Relaxed structures from a DFT study of AlH(CH3)2 adsorbed on Al/Ir-terminated IrAl(110) precovered with 9.8 F per nm²

They can include metastable forms and reference structures, such as a clean host or a free molecule. Learned potentials proposed many of the starting structures, and made any amorphous part.

A slab (Al33C2F10H7Ir32), relaxed in rev-vdW-DF2 with the first 32 atoms held:
84
Lattice="10.4141 0 0 -3.4714 9.8185 0 0 0 25" pbc="T T F"
Ir 0.868 1.227 6
Al 3.471 1.227 6
Ir 6.075 1.227 6
Al 8.678 1.227 6
Al 0 3.682 6
Ir 2.603 3.682 6
Al 5.207 3.682 6
Ir 7.81 3.682 6
Ir -0.868 6.136 6
Al 1.736 6.136 6
Ir 4.339 6.136 6
Al 6.943 6.136 6
Al -1.736 8.591 6
Ir 0.868 8.591 6
Al 3.471 8.591 6
Ir 6.075 8.591 6
Al 0 0 8.126
Ir 2.603 0 8.126
Al 5.207 0 8.126
Ir 7.81 0 8.126
Ir -0.868 2.455 8.126
Al 1.736 2.455 8.126
Ir 4.339 2.455 8.126
Al 6.943 2.455 8.126
Al -1.736 4.909 8.126
Ir 0.868 4.909 8.126
Al 3.471 4.909 8.126
Ir 6.075 4.909 8.126
Ir -2.603 7.364 8.126
Al 0 7.364 8.126
Ir 2.603 7.364 8.126
Al 5.207 7.364 8.126
Ir 0.9 1.199 10.243
Al 3.501 1.228 10.236
Ir 6.086 1.254 10.215
Al 0.007 3.688 10.211
Ir 2.581 3.676 10.222
Al 5.188 3.699 10.201
Ir 7.811 3.668 10.241
Al 1.738 6.126 10.231
Al 6.939 6.145 10.226
Ir -0.914 6.157 10.186
Ir 4.315 6.171 10.219
Ir 0.821 8.621 10.173
Al 3.448 8.609 10.217
Ir 6.105 8.579 10.25
Al 8.683 1.218 10.254
Al -1.732 8.579 10.326
Ir 2.336 7.53 12.13
Ir 7.646 0.051 12.19
Ir -0.872 2.523 12.182
Ir 4.266 2.604 12.189
Ir 5.9 4.984 12.163
Ir 0.664 5.062 12.164
Ir 2.745 0.05 12.356
Ir 7.704 7.284 12.391
Al 8.585 4.918 12.491
Al 6.909 9.816 12.489
Al 1.835 2.58 12.635
Al 4.989 7.282 12.65
Al 6.997 2.456 12.661
Al -0.12 7.382 12.796
Al 5.234 0.065 13.244
F 7.496 3.93 13.799
Al 3.875 4.651 13.755
F 3.6 6.455 13.845
H 2.739 0.537 13.923
F 5.73 1.892 13.903
F 0.614 2.331 13.889
F 2.101 4.328 13.853
F 4.939 8.551 13.887
F -3.311 9.753 14.277
H 6.538 6.108 14.623
C 7.353 6.847 14.556
F -0.321 7.527 14.587
Al -1.722 8.811 14.668
F 1.82 9.307 14.823
H -2.228 6.374 15.092
H 6.933 7.668 15.172
F 4.524 4.309 15.254
C -1.481 9.347 16.519
H -0.439 9.666 16.675
H 1.322 0.354 16.8
H -1.666 8.505 17.204

A slab (Al33C2F10H7Ir32), relaxed in rev-vdW-DF2 with the first 32 atoms held:
84
Lattice="10.4141 0 0 -3.4714 9.8185 0 0 0 25" pbc="T T F"
Ir 0.868 1.227 6
Al 3.471 1.227 6
Ir 6.075 1.227 6
Al 8.678 1.227 6
Al 0 3.682 6
Ir 2.603 3.682 6
Al 5.207 3.682 6
Ir 7.81 3.682 6
Ir -0.868 6.136 6
Al 1.736 6.136 6
Ir 4.339 6.136 6
Al 6.943 6.136 6
Al -1.736 8.591 6
Ir 0.868 8.591 6
Al 3.471 8.591 6
Ir 6.075 8.591 6
Al 0 0 8.126
Ir 2.603 0 8.126
Al 5.207 0 8.126
Ir 7.81 0 8.126
Ir -0.868 2.455 8.126
Al 1.736 2.455 8.126
Ir 4.339 2.455 8.126
Al 6.943 2.455 8.126
Al -1.736 4.909 8.126
Ir 0.868 4.909 8.126
Al 3.471 4.909 8.126
Ir 6.075 4.909 8.126
Ir -2.603 7.364 8.126
Al 0 7.364 8.126
Ir 2.603 7.364 8.126
Al 5.207 7.364 8.126
Ir 0.905 1.178 10.174
Al 8.699 1.215 10.215
Al 3.457 1.262 10.247
Al 0.004 3.662 10.222
Ir 2.565 3.708 10.186
Al 5.165 3.692 10.179
Al 1.754 6.129 10.248
Al 6.939 6.145 10.244
Ir 4.307 6.169 10.202
Ir 0.841 8.626 10.23
Al 3.474 8.618 10.186
Ir 6.121 8.557 10.191
Ir 6.056 1.242 10.3
Ir 7.809 3.688 10.281
Ir -0.88 6.128 10.253
Al -1.752 8.571 10.307
Ir 5.87 4.923 12.146
Ir 2.63 7.459 12.124
Ir -0.702 2.322 12.17
Ir 4.136 2.696 12.19
Ir 0.898 4.855 12.17
Ir 4.483 9.71 12.164
Ir 2.548 0.111 12.331
Ir 7.71 7.31 12.401
Al 7.047 2.384 12.478
Al -0.026 7.376 12.476
Al 5.096 0.236 12.606
Al 8.583 4.875 12.574
Al 5.192 7.316 12.673
Al 6.915 9.795 12.851
Al 1.735 2.438 13.066
F 5.973 1.548 13.726
F 7.556 3.654 13.716
F 2.048 8.873 13.842
H 3.069 0.232 13.884
F -0.662 4.952 13.89
Al 4.104 4.957 13.97
F 2.388 5.169 13.981
F 4.493 6.767 14.313
F -0.076 7.483 14.261
H 7.034 5.801 14.641
C 7.539 6.776 14.585
F -3.219 9.636 14.619
F 1.603 2.565 14.737
Al -1.555 8.638 14.656
H -1.949 6.559 15.153
H 6.876 7.429 15.172
F 4.743 4.169 15.292
C -1.109 9.064 16.497
H 2.452 0.337 16.613
H -0.165 8.599 16.814
H -1.906 8.735 17.181

A slab (Al33C2F10H7Ir32), relaxed in rev-vdW-DF2 with the first 32 atoms held:
84
Lattice="10.4141 0 0 -3.4714 9.8185 0 0 0 25" pbc="T T F"
Ir 0.868 1.227 6
Al 3.471 1.227 6
Ir 6.075 1.227 6
Al 8.678 1.227 6
Al 0 3.682 6
Ir 2.603 3.682 6
Al 5.207 3.682 6
Ir 7.81 3.682 6
Ir -0.868 6.136 6
Al 1.736 6.136 6
Ir 4.339 6.136 6
Al 6.943 6.136 6
Al -1.736 8.591 6
Ir 0.868 8.591 6
Al 3.471 8.591 6
Ir 6.075 8.591 6
Al 0 0 8.126
Ir 2.603 0 8.126
Al 5.207 0 8.126
Ir 7.81 0 8.126
Ir -0.868 2.455 8.126
Al 1.736 2.455 8.126
Ir 4.339 2.455 8.126
Al 6.943 2.455 8.126
Al -1.736 4.909 8.126
Ir 0.868 4.909 8.126
Al 3.471 4.909 8.126
Ir 6.075 4.909 8.126
Ir -2.603 7.364 8.126
Al 0 7.364 8.126
Ir 2.603 7.364 8.126
Al 5.207 7.364 8.126
Ir 0.888 1.192 10.228
Al 3.471 1.243 10.204
Ir 6.081 1.239 10.235
Al 8.687 1.224 10.248
Al -0.009 3.69 10.222
Ir 2.572 3.69 10.218
Al 5.191 3.699 10.208
Ir 7.8 3.664 10.216
Al 1.755 6.141 10.221
Ir -0.904 6.161 10.184
Ir 4.341 6.16 10.222
Ir 0.824 8.63 10.185
Al 3.459 8.586 10.21
Al 6.965 6.122 10.259
Al -1.747 8.555 10.329
Ir 6.106 8.563 10.253
Ir 0.671 5.108 12.126
Ir 7.712 0.006 12.176
Ir 4.209 2.597 12.174
Ir 9.463 2.572 12.18
Ir 5.926 4.937 12.188
Ir 2.377 7.514 12.158
Ir 2.612 0.132 12.325
Ir 7.771 7.226 12.422
Al 10.388 0.035 12.489
Al 5.144 0.096 12.529
Al 5.08 7.252 12.613
Al 6.949 2.403 12.669
Al 1.764 2.681 12.717
Al -0.08 7.473 12.781
Al 8.67 4.848 13.149
F 5.661 1.483 13.818
Al 3.877 4.614 13.764
F 3.606 6.415 13.82
H 2.895 0.443 13.912
F 0.518 2.36 13.917
F 7.124 3.785 13.902
F 2.094 4.297 13.886
F 4.933 8.507 13.872
F -3.342 9.775 14.28
C 7.355 6.966 14.615
F -0.201 7.725 14.569
F -1.042 4.907 14.689
H 6.786 6.033 14.749
Al -1.755 8.834 14.672
H 6.684 7.718 15.058
F 4.502 4.267 15.272
H -2.188 6.764 15.268
C -1.55 9.399 16.522
H 2.556 0.479 16.593
H -2.521 9.655 16.972
H -1.074 8.616 17.13

A slab (Al33C2F10H7Ir32), relaxed in rev-vdW-DF2 with the first 32 atoms held:
84
Lattice="10.4141 0 0 -3.4714 9.8185 0 0 0 25" pbc="T T F"
Ir 0.868 1.227 6
Al 3.471 1.227 6
Ir 6.075 1.227 6
Al 8.678 1.227 6
Al 0 3.682 6
Ir 2.603 3.682 6
Al 5.207 3.682 6
Ir 7.81 3.682 6
Ir -0.868 6.136 6
Al 1.736 6.136 6
Ir 4.339 6.136 6
Al 6.943 6.136 6
Al -1.736 8.591 6
Ir 0.868 8.591 6
Al 3.471 8.591 6
Ir 6.075 8.591 6
Al 0 0 8.126
Ir 2.603 0 8.126
Al 5.207 0 8.126
Ir 7.81 0 8.126
Ir -0.868 2.455 8.126
Al 1.736 2.455 8.126
Ir 4.339 2.455 8.126
Al 6.943 2.455 8.126
Al -1.736 4.909 8.126
Ir 0.868 4.909 8.126
Al 3.471 4.909 8.126
Ir 6.075 4.909 8.126
Ir -2.603 7.364 8.126
Al 0 7.364 8.126
Ir 2.603 7.364 8.126
Al 5.207 7.364 8.126
Ir 0.925 1.201 10.187
Al 3.503 1.215 10.242
Ir 6.107 1.208 10.214
Al 8.7 1.224 10.22
Al -0.004 3.685 10.191
Ir 2.607 3.686 10.236
Al 5.2 3.677 10.166
Ir 4.327 6.133 10.204
Ir 0.815 8.591 10.213
Al 3.456 8.601 10.219
Ir 6.118 8.566 10.177
Ir 7.82 3.685 10.257
Ir -0.909 6.153 10.265
Al 1.743 6.152 10.271
Al 6.923 6.153 10.26
Al -1.768 8.566 10.35
Ir 6.074 4.79 12.141
Ir 4.595 9.655 12.137
Ir -0.647 2.337 12.152
Ir 4.538 2.369 12.168
Ir 0.899 4.809 12.174
Ir 2.792 7.364 12.195
Ir 2.709 0.037 12.367
Ir 7.644 7.275 12.443
Al 1.865 2.428 12.545
Al 0.127 7.403 12.495
Al 7.046 2.268 12.569
Al 8.62 4.869 12.608
Al 3.378 4.918 12.659
Al -3.37 9.814 12.785
Al 5.154 7.325 13.253
F 7.992 3.374 13.737
Al 5.04 0.495 13.841
F 2.999 3.363 13.807
H 2.613 0.524 13.924
F -0.547 5.006 13.877
F 4.664 5.441 13.906
F 2.115 8.65 13.899
F 6.852 1.037 13.962
F -0.075 7.464 14.284
C 7.572 6.686 14.616
F -3.145 9.694 14.571
H 6.94 5.788 14.707
Al -1.58 8.573 14.671
F 4.942 7.903 14.825
H -1.893 6.355 15.071
H 7.043 7.389 15.286
F 4.527 0.984 15.355
C -1.239 8.851 16.564
H 2.719 0.002 16.735
H -0.575 8.073 16.969
H -2.183 8.839 17.13

A slab (Al33C2F10H7Ir32), relaxed in rev-vdW-DF2 with the first 32 atoms held:
84
Lattice="10.4141 0 0 -3.4714 9.8185 0 0 0 25" pbc="T T F"
Ir 0.868 1.227 6
Al 3.471 1.227 6
Ir 6.075 1.227 6
Al 8.678 1.227 6
Al 0 3.682 6
Ir 2.603 3.682 6
Al 5.207 3.682 6
Ir 7.81 3.682 6
Ir -0.868 6.136 6
Al 1.736 6.136 6
Ir 4.339 6.136 6
Al 6.943 6.136 6
Al -1.736 8.591 6
Ir 0.868 8.591 6
Al 3.471 8.591 6
Ir 6.075 8.591 6
Al 0 0 8.126
Ir 2.603 0 8.126
Al 5.207 0 8.126
Ir 7.81 0 8.126
Ir -0.868 2.455 8.126
Al 1.736 2.455 8.126
Ir 4.339 2.455 8.126
Al 6.943 2.455 8.126
Al -1.736 4.909 8.126
Ir 0.868 4.909 8.126
Al 3.471 4.909 8.126
Ir 6.075 4.909 8.126
Ir -2.603 7.364 8.126
Al 0 7.364 8.126
Ir 2.603 7.364 8.126
Al 5.207 7.364 8.126
Ir 0.883 1.193 10.202
Ir 6.051 1.237 10.192
Al 8.653 1.247 10.18
Al 0.012 3.689 10.244
Ir 2.642 3.663 10.171
Ir 7.838 3.671 10.206
Ir -0.84 6.119 10.218
Al 1.717 6.134 10.222
Ir 4.334 6.149 10.229
Al 6.942 6.137 10.163
Ir 0.848 8.617 10.203
Al 3.493 1.222 10.265
Al 5.223 3.678 10.255
Al -1.73 8.56 10.258
Al 3.436 8.587 10.29
Ir 6.056 8.61 10.264
Ir 9.551 2.4 12.146
Ir 7.85 0.097 12.169
Ir 1.093 4.763 12.193
Ir 6.216 4.864 12.156
Ir -2.491 7.181 12.171
Ir 2.611 7.204 12.208
Ir 4.388 2.465 12.322
Ir -0.84 9.726 12.307
Al 1.845 2.384 12.383
Al 5.143 7.437 12.528
Al 5.178 0.003 12.822
Al -1.648 4.811 12.815
Al -3.34 9.713 12.779
Al 3.574 4.834 13.17
Al 6.596 2.978 13.754
F 4.945 6.122 13.835
Al -0.545 7.521 13.799
F 6.304 8.327 13.798
H 2.311 0.076 13.883
F 7.425 1.434 13.927
F 1.225 7.453 13.898
F -0.05 1.16 14.004
F -0.403 5.587 13.959
F 8.061 3.916 14.35
Al 4.241 1.755 14.754
F 3.086 4.571 14.772
H 2.706 9.123 14.757
C 1.881 9.792 15.065
F 5.665 2.885 15.288
F -1.084 7.841 15.353
H 1.15 9.161 15.587
H 5.878 0.601 15.809
H 1.944 2.337 15.758
C 2.809 1.736 16.071
H 2.472 0.708 16.274
H 3.187 2.174 17.01

A slab (Al32F10Ir32), relaxed in rev-vdW-DF2 with the first 32 atoms held:
74
Lattice="10.4141 0 0 -3.4714 9.8185 0 0 0 25" pbc="T T F"
Ir 0.868 1.227 6
Al 3.471 1.227 6
Ir 6.075 1.227 6
Al 8.678 1.227 6
Al 0 3.682 6
Ir 2.603 3.682 6
Al 5.207 3.682 6
Ir 7.81 3.682 6
Ir -0.868 6.136 6
Al 1.736 6.136 6
Ir 4.339 6.136 6
Al 6.943 6.136 6
Al -1.736 8.591 6
Ir 0.868 8.591 6
Al 3.471 8.591 6
Ir 6.075 8.591 6
Al 0 0 8.126
Ir 2.603 0 8.126
Al 5.207 0 8.126
Ir 7.81 0 8.126
Ir -0.868 2.455 8.126
Al 1.736 2.455 8.126
Ir 4.339 2.455 8.126
Al 6.943 2.455 8.126
Al -1.736 4.909 8.126
Ir 0.868 4.909 8.126
Al 3.471 4.909 8.126
Ir 6.075 4.909 8.126
Ir -2.603 7.364 8.126
Al 0 7.364 8.126
Ir 2.603 7.364 8.126
Al 5.207 7.364 8.126
Ir 0.889 1.227 10.161
Al 8.704 1.217 10.214
Ir 2.583 3.687 10.187
Al 5.181 3.69 10.197
Al 1.739 6.129 10.229
Al 6.918 6.126 10.199
Ir 4.284 6.158 10.214
Al -1.749 8.603 10.233
Al 3.464 8.608 10.201
Ir 6.076 8.59 10.152
Al 3.448 1.247 10.271
Ir 6.065 1.243 10.298
Al 0.024 3.692 10.255
Ir 7.829 3.675 10.278
Ir -0.882 6.136 10.259
Ir 0.845 8.623 10.265
Ir 5.915 4.942 12.15
Ir 2.556 7.447 12.147
Ir 7.565 7.455 12.147
Ir 2.387 0.088 12.225
Ir -0.681 2.303 12.194
Ir 4.144 2.7 12.22
Ir 0.866 5.007 12.226
Ir 4.498 9.707 12.16
Al 7.063 2.442 12.493
Al -1.692 4.806 12.535
Al 5.065 0.321 12.561
Al -0.201 7.298 12.634
Al 5.109 7.281 12.699
Al 1.761 2.474 13.052
Al 6.889 9.768 13.146
F 6.06 1.579 13.732
F 7.763 3.691 13.734
F -1.54 6.144 13.764
F 2.005 8.937 13.77
Al 4.023 4.824 13.918
F -0.412 8.463 13.925
F 2.28 5.032 13.99
F 4.323 6.656 14.25
F 1.515 2.497 14.71
F 6.689 9.561 14.795
F 4.679 4.056 15.238
